First-principles data

PET-MAD-S 1.6+D3(BJ) (machine-learned potential) run on ZnCdCl2Br2 in Cm, No. 8, biaxially strained by +3% in the (100) plane, cell otherwise fixed finished: energy relative to the unstrained cell = 11.73 meV/atom, mean in-plane stress, positive in tension = 2.380 GPa
LDA run on LiAgS in Cmcm, No. 63, biaxial ε∥ = +1%, (010) plane finished: energy relative to the unstrained cell = 0.378 meV/atom, mean in-plane stress, positive in tension = 0.449 GPa
PBE run on Hf2NbTa2C5 in Imm2, +2.25% shear strain between [100] and [001] finished: energy relative to the unstrained cell = 4.859 meV/atom, shear stress = 5.855 GPa
GFN1-xTB (tight binding) run on SnSi6Ge7 in R3m, No. 160, +1% strain applied along the [0001] axis finished: energy relative to the unstrained cell = 0.842 meV/atom, uniaxial stress, positive in tension = 1.117 GPa
MACE-MPA-0 (machine-learned potential) run on Ga3AlO6 in Cm, +0.5% biaxial strain in the (100) plane finished: energy relative to the unstrained cell = 0.389 meV/atom, mean in-plane stress, positive in tension = 1.176 GPa
SevenNet-l3i5 (machine-learned potential) run on Sr2TiRuO6 in P4/mbm, +2% biaxial strain in the (001) plane, other dimensions held finished: energy relative to the unstrained cell = 10.44 meV/atom, mean in-plane stress, positive in tension = 6.516 GPa
MACE-MPA-0 (machine-learned potential) run on VNbN2 in Pmma, No. 51, biaxial ε∥ = +1%, (010) plane finished: energy relative to the unstrained cell = 2.940 meV/atom, mean in-plane stress, positive in tension = 4.760 GPa
MACE-MPA-0 (machine-learned potential) run on Sc3Co2Ge3 in Cmcm, +1% biaxial strain in the (001) plane finished: energy relative to the unstrained cell = 1.825 meV/atom, mean in-plane stress, positive in tension = 1.757 GPa
PET-OMAD-S (machine-learned potential) run on YCr6Ge6 in P6/mmm, +1% uniaxial strain along [0001] finished: energy relative to the unstrained cell = 1.348 meV/atom, uniaxial stress, positive in tension = 3.154 GPa
PBE+D3(BJ) run on ZrHfSSe3 in P3m1, No. 156, biaxial ε∥ = -0.75%, (0001) plane finished: energy relative to the unstrained cell = 1.275 meV/atom, mean in-plane stress, positive in tension = -1.112 GPa
PET-OMat-S (machine-learned potential) run on SnRh2V in I4/mmm, No. 139, biaxial ε∥ = +0.5%, (001) plane finished: energy relative to the unstrained cell = 0.665 meV/atom, mean in-plane stress, positive in tension = 1.328 GPa
MACE-MPA-0 (machine-learned potential) run on NiPtCo2Fe2 in P4mm, No. 99, biaxially strained by +2.4% in the (001) plane, cell otherwise fixed finished: energy relative to the unstrained cell = 16.50 meV/atom, mean in-plane stress, positive in tension = 8.511 GPa
PBE+D3(BJ) run on AgSbCl4 in C2/m, +3% biaxial strain in the (100) plane finished: energy relative to the unstrained cell = 5.162 meV/atom, mean in-plane stress, positive in tension = 1.078 GPa
MACE-MPA-0 (machine-learned potential) run on RuOsB4 in Pmm2, No. 25, biaxial ε∥ = -1%, (001) plane finished: energy relative to the unstrained cell = 3.471 meV/atom, mean in-plane stress, positive in tension = -6.410 GPa
GFN1-xTB (tight binding) run on Sn5Si3 in P3m1, -1.5% biaxial strain in the (0001) plane finished: energy relative to the unstrained cell = 3.233 meV/atom, mean in-plane stress, positive in tension = -1.112 GPa
PET-MAD-S 1.6 (machine-learned potential) run on Nb3Sr2BaO9 in P4/mmm, No. 123, biaxial ε∥ = -0.75%, (001) plane finished: energy relative to the unstrained cell = 1.836 meV/atom, mean in-plane stress, positive in tension = -3.011 GPa
MACE-MPA-0 (machine-learned potential) run on rhombohedral antimony in R-3m, No. 166, biaxial ε∥ = +1%, (0001) plane finished: energy relative to the unstrained cell = 1.235 meV/atom, mean in-plane stress, positive in tension = 0.614 GPa
PBE run on ZnGeN2 in R3m, +1.5% shear strain between [11-20] and [1-100] finished: energy relative to the unstrained cell = 0.625 meV/atom, shear stress = 1.149 GPa
rigid-ion Morse (force field) run on tetragonal CaTiO3 in I4/mcm, -3% uniaxial strain along [110] finished: energy relative to the unstrained cell = 7.499 meV/atom, uniaxial stress, positive in tension = -7.342 GPa
rev-vdW-DF2 run on WMoTe4 in P-6m2, +3% biaxial strain in the (0001) plane, other dimensions held finished: energy relative to the unstrained cell = 20.39 meV/atom, mean in-plane stress, positive in tension = 4.186 GPa
PW91 run on CdTe (cadmium telluride), biaxial ε∥ = -3%, (001) plane finished: energy relative to the unstrained cell = 7.854 meV/atom, mean in-plane stress, positive in tension = -1.151 GPa
PBE run on ScYN2 in P4/mmm, No. 123, under +5.4% shear between [001] and [110] finished: energy relative to the unstrained cell = 16.69 meV/atom, shear stress = 7.473 GPa
PBE run on ordered Sn0.5Si0.5O2 in Cc, No. 9, -0.5% strain applied along the [100] axis finished: energy relative to the unstrained cell = 0.056 meV/atom, uniaxial stress, positive in tension = -0.143 GPa
PET-MAD-S 1.6 (machine-learned potential) run on LaGaO3 (lanthanum gallate) in Imma, No. 74, biaxial ε∥ = -0.8%, (010) plane finished: energy relative to the unstrained cell = 1.516 meV/atom, mean in-plane stress, positive in tension = -2.593 GPa
PBE run on Ni3PdSi4 in Pm, No. 6, biaxial ε∥ = +2%, (100) plane (remark: doubtful) finished: energy relative to the unstrained cell = 6.099 meV/atom
EAM (force field) run on NiPt2Fe in P4/mmm, No. 123, +1.2% strain applied along the [001] axis finished: energy relative to the unstrained cell = 0.306 meV/atom, uniaxial stress, positive in tension = 0.671 GPa
rigid-ion Morse (force field) run on TiSi2O6 in C2, No. 5, biaxially strained by +1.5% in the (001) plane, cell otherwise fixed finished: energy relative to the unstrained cell = 1.356 meV/atom, mean in-plane stress, positive in tension = 1.006 GPa
MACE-MPA-0+D3(BJ) (machine-learned potential) run on PtHfSe4 in P2/m, No. 10, +0.5% strain applied along the [001] axis finished: energy relative to the unstrained cell = 0.094 meV/atom, uniaxial stress, positive in tension = 0.263 GPa
LAK run on ordered Sn0.125Si0.875 in Amm2, No. 38, biaxial ε∥ = -2%, (001) plane finished: energy relative to the unstrained cell = 9.448 meV/atom, mean in-plane stress, positive in tension = -3.532 GPa
PBE run on BeLiP in P4/nmm, No. 129, biaxial ε∥ = +1%, (001) plane finished: energy relative to the unstrained cell = 1.285 meV/atom, mean in-plane stress, positive in tension = 1.643 GPa
PBEsol run on CuCaP in P63/mmc, No. 194, biaxial ε∥ = -1.5%, (0001) plane finished: energy relative to the unstrained cell = 6.100 meV/atom, mean in-plane stress, positive in tension = -3.450 GPa
PBEsol run on W2ZnCdO8 in P2, No. 3, -1.2% strain applied along the [100] axis finished: energy relative to the unstrained cell = 0.757 meV/atom, uniaxial stress, positive in tension = -1.533 GPa